PbSnSe2Te, sheet by HSE (remark: doubtful) => work function Φ 5.50 eV